Crystal, Symmetry, Method, net spin moment [μB/atom]
Ga2Mo2C, No. 194, r²SCAN, 0.00
Zr9N11, No. 10, r²SCAN, 0.00